Simulation summary

compound, system, theory, remark, result
NH2NH on NH/Ru(10-15) at a precoverage of 8.9 NH/nm², periodic surface cell of 1.35 square nanometres, rev-vdW-DF2, -, q_Bader(ads) -0.21 e; change in surface work function after adsorption -0.48 eV; highest adsorbate normal-mode frequency (harmonic approximation) 3431 1/cm
Co(tmeda)Cl2 adsorbed on Si-terminated CoSi2(111) precovered with 8.1 Cl per nm², "1.49 nm² cell, tmeda: tetramethylethylenediamine", rev-vdW-DF2, the surface itself rearranges, q_Bader(ads) 0.40 e; change in surface work function after adsorption -0.66 eV; highest adsorbate normal-mode frequency (harmonic approximation) 3068 1/cm
CO adsorbed on Mo(110) already carrying 11.6 C adatoms per square nanometre, periodic surface cell of 1.12 square nanometres, rev-vdW-DF2, the surface itself rearranges; the layer rearranges into a lower form than its reference; the search may have missed a lower arrangement of the layer; may include a further rebuilding of the surface, q_Bader(ads) -0.51 e; change in surface work function after adsorption 0.12 eV; highest adsorbate normal-mode frequency (harmonic approximation) 1835 1/cm
(CH3)2NNH2 on Rh(111) with 2.5 Me-amd nm⁻² preadsorbed, "1.57 nm² cell, Me-amd: N,N'-dimethylacetamidinate", rev-vdW-DF2, -, q_Bader(ads) 0.20 e; change in surface work function after adsorption -0.32 eV; highest adsorbate normal-mode frequency (harmonic approximation) 3307 1/cm
Ir(C2H4)2(O2C5H7) adsorbed on B-precovered Ir(111) at 23.0 B nm⁻², "1.61 nm² cell, acac: acetylacetonate", rev-vdW-DF2, the layer has a lower arrangement that the search missed; the search may have missed a lower arrangement of the layer, q_Bader(ads) 0.02 e; change in surface work function after adsorption -1.30 eV; highest adsorbate normal-mode frequency (harmonic approximation) 3117 1/cm
Cu(P(CH3)3)Cp adsorbed on Al-terminated θ-CuAl2(001) precovered with 16.4 H per nm², periodic surface cell of 1.83 square nanometres, rev-vdW-DF2, may include a further rebuilding of the surface, q_Bader(ads) -0.69 e; change in surface work function after adsorption -1.22 eV; highest adsorbate normal-mode frequency (harmonic approximation) 3137 1/cm
CNH2 on (110)-oriented tetragonal MoSi2 with a mixed Mo/Si terminating layer, -, rev-vdW-DF2, -, q_Bader(ads) -1.61 e; work function change upon adsorption at one adsorbate per 1.25 nm² -0.42 eV; highest adsorbate normal-mode frequency (harmonic approximation) 3428 1/cm